Computed values

| compound | space group | case | functional | remark | result |
|---|---|---|---|---|---|
| tetragonal sodium disulfide | I4/mmm, #139 | - | DFT-r2SCAN | - | electron effective mass 0.58 electron masses |
| orthorhombic Lu₂ZrTiO₇ | Imma, #74 | - | revTPSS | - | hole mass (harmonic mean over directions) 1.068 m_e |
| tetragonal Cd₂SSe | I-42d, #122 | - | PET-OMAD-S+D3(BJ) (machine-learned potential) | - | volume 26 Å³ per atom |
| hexagonal Bi₂Ge₃O₉ | P6₃/m, #176 | scandium replacing bismuth (Sc_Bi), 1 in 4 | DFT (LDA) | - | theoretical widest gap near the Fermi level 3.246 eV; theoretical gap between filled and empty levels 3.246 eV |
| monoclinic Al₈As₇Sb | Cm, #8 | neutral aluminum vacancy (V_Al) (site 5 of 8), 32-atom cell | DFT-PBEsol | - | mean outward shift of the defect site's first shell of neighbours -0.183 Å; largest shift of a host atom 0.298 Å |
| (10-11)-oriented rhombohedral V₄Cr surface | R-3m, #166 | 10.3 Å film | DFT (LDA) | doubtful: it includes the strain energy of another functional's geometry | surface energy 3.3 J/m² |
| hexagonal KZnP | P6₃/mmc, #194 | arsenic replacing phosphorus (As_P), 1 in 8 | DFT-HSE06 | - | theoretical widest gap near the Fermi level 1.563 eV; theoretical gap between filled and empty levels 1.563 eV |
| (001)-oriented monoclinic PdAu₃Sn₆ surface | P2₁/c, #14 | 19.2 Å film | BEEF-vdW | doubtful: it includes the strain energy of another functional's geometry | surface energy 0.6 J/m² |
| Sr3AlO4H | I4/mcm | F substituting for O, 1 in 16 | DFT-HSE06 | - | theoretical widest gap near the Fermi level 5.684 eV; theoretical gap between filled and empty levels 0.000 eV |
| monoclinic MgCdZnSe₃ | Cm, #8 | neutral selenium antisite on the magnesium site (Se_Mg), 36-atom cell, from the pure elements | DFT-r2SCAN | - | formation energy 4.5 eV |
| cadmium tin phosphide chalcopyrite | - | silver replacing tin (Ag_Sn), 1 in 8 | r²SCAN+rVV10 | doubtful | substitution energy 2.7 eV |
| BaCa3Sr4Cd8 | R3m | - | DFT-PBEsol | doubtful | density of states within about 0.4 eV of the Fermi level 0.809 states/eV per atom |
| rhombohedral La₄InGa₃ | R-3m, #166 | - | DFT-PBEsol | - | elastic constant C33 116.9 GPa; elastic constant C44 24.11 GPa; Poisson's ratio (Hill average) 0.302; longitudinal speed of sound in a polycrystal 3.665 km/s; transverse speed of sound in a polycrystal 1.952 km/s; elastic Debye temperature 217.6 K |
| monoclinic Ga₂AlAs₂Sb | Pm, #6 | neutral arsenic vacancy (V_As) (site 4 of 4), 24-atom cell, from the pure elements | DFT-PBEsol | - | formation energy 3.1 eV |
| (10-10)-oriented rhombohedral MnPdS₂ surface | R-3m, #166 | 4.5 Å film | DFT-HSE06 | - | magnetic moment 1.0 μB per atom |
| Sc5BiTe4 | C2/m | Se substituting for Te (site 1 of 2), 1 in 12 | PET-OMat-S (machine-learned potential) | - | substitution energy -1.1 eV |
| rhombohedral vanadium diselenide | R3m, #160 | nanosheet, 2 layers | r²SCAN+D3(BJ) | - | magnetic moment 0.3 μB per atom |
| La2AgAl7 | P4mm | neutral La vacancy (next to 16 Al), 40-atom cell | LAK | - | density of states within about 0.4 eV of the Fermi level 0.291 states/eV per atom |
| monoclinic Hf₅Zr₇Fe₂Ni₂ | C2, #5 | - | PBEsol+DMFT | - | theoretical band gap 0.0 eV |
| tetragonal Ta₅WSn₂ | P-4m2, #115 | - | DFT-HSE06 | doubtful: it includes the strain energy of another functional's geometry | energy of mixing from W3Sn and Ta3Sn in the Pm-3n structure -45.98 meV/atom |
| YNbN2O | Pmc21 | (010) surface, 6.2 Å film | r²SCAN+D3(BJ) | - | electron affinity 3.7 eV |
| B5N4P | Imm2 | - | r²SCAN+D3(BJ) | - | theoretical widest gap near the Fermi level 0.731 eV; theoretical gap between filled and empty levels 0.731 eV |
| (110)-oriented tetragonal RhPd₈ surface | I4/mmm, #139 | 11.6 Å film | DFT-r2SCAN | - | density of states within about 0.2 eV of the Fermi level 2.084 states/eV per atom |
| monoclinic BaCaN₄ | C2, #5 | - | DFT-r2SCAN | - | lattice constant a 6.666 Å; lattice constant b 4.157 Å; lattice constant c 6.926 Å |